Formula	Symmetry	System	Method	Remark	Result
Li1 Mo1 O3	Cc, monoclinic	-	r2SCAN+U	-	formation energy -2.09 eV per atom
Bi1 Dy1 Se3	R3m, rhombohedral	-	HSE06+D3	-	formation energy -1.26 eV per atom
Ag8Al7HfTe16	I-4	-	HSEsol	-	density 5.63 g/cm³; energy above competing phases 63 meV/atom
Er2AsBr2	P-3m1	-	r2SCAN+rVV10	-	volume 26.9 Å³ per atom
cubic Ca2Sn	Fm-3m	-	r2SCAN	-	net magnetic moment 0.00 μB per atom
Cu1 Ga5 Se8	C2, monoclinic	-	HSE06	-	theoretical least direct gap 1.46 eV; theoretical band gap with spin-orbit coupling 1.41 eV
C1 Ga1 V3	Cmcm, orthorhombic	dilute As impurity	r2SCAN	-	heat of solution of As -1.37 eV; heat of solution of As at saturation 0.26 eV; change of volume by one atom of As -0.9 Å³
Bi1 Br48 Sb15 (111)	Cm, monoclinic	-	r2SCAN+rVV10	-	surface energy 0.16 J/m²
As1 Be1 Li1	P4/nmm, tetragonal	-	r2SCAN	-	shear modulus 38 GPa; Young's modulus 92 GPa
Ge3 Li1 Sb1 Te5 (11-20)	R3m, rhombohedral	-	r2SCAN	on (11−20), next to Sb and Te	barrier to splitting gaseous H2 in r2SCAN 0.86 eV; transition-state energy for splitting H2 in r2SCAN 0.86 eV
Hf1 O4 Sn1	Cmmm, orthorhombic	-	r2SCANh	-	volume 12.3 Å³ per atom
Al1 Nb1 O3	R-3, rhombohedral	-	r2SCAN+rVV10	-	formation energy -2.88 eV per atom
Ge3 Zr5 (11-22)	P63/mcm, hexagonal	-	r2SCAN	-	surface energy 1.80 J/m²
YZr4N4	I4/m	-	r2SCAN	-	bulk modulus 199 GPa
Bi1 O6 Sb1 Sr1	P312, trigonal	-	r2SCAN	-	formation energy -1.78 eV per atom
Bi1 Sc1 Te3	P21/m, monoclinic	-	r2SCAN+rVV10	-	theoretical band gap 0.83 eV